1. Pd8Cu, (110) film, thickness ≈ 12 Å, indexed as {100} in the underlying cubic cell: DFT (r2SCAN) density of states within about 0.2 eV of the Fermi level 1.495 states/eV per atom
2. La6YS8 [I4/mmm], neutral Y interstitial, 30-atom cell: DFT (PBEsol) density of states within about 0.4 eV of the Fermi level 0.493 states/eV per atom
3. Ge5Te6 (110) surface [C2/m], 11.6 Å slab: DFT (PBEsol) (remark: doubtful: the cells may differ in a second way, such as a distortion that only some of them made, so their differences needn't come from the stated change) work function 4.69 eV
4. Li14Cu2O9 [P-3]: DFT (r2SCAN) net moment 0.08 μB/atom
5. Pt9Sn2Bi [P4/mmm], neutral V_Pt (site 1 of 4), 24 atoms per supercell: DFT (r2SCAN) mean outward shift of the defect site's first shell of neighbours -0.013 Å, largest shift of a host atom 0.072 Å
6. PdNi2 [P-3m1]: DFT (r2SCAN) volume 12.3 Å³/atom
7. YNiCuSi2 [I-4m2]: DFT (PBEsol) volume 14.9 Å³/atom
8. ScIn2GaO6 [Cm], neutral O_i, 30 atoms per supercell: LAK theoretical widest gap near the Fermi level 3.044 eV, theoretical gap between filled and empty levels 3.044 eV
9. In3Ga3P2Sb4 [Cm], Al_In (site 3 of 3), 1/9 substitution: BEEF-vdW (remark: doubtful: it includes the strain energy of another functional's geometry) substitution energy -0.49 eV
10. ScSb5Se3Te6 [Cm], sheet, 1 layer: r2SCAN+D3(BJ) energy of formation -0.38 eV/atom
11. Ga2Al2P3As [Cmm2], neutral Al_As, 32 atoms per supercell: DFT (r2SCAN) net spin moment of the cell 2 μB, largest spin moment on one atom 0.291 μB
12. Sn2ZnO3 [Pmn21], sheet, 2 layers: HSE06+D3(BJ) ionization energy 5.37 eV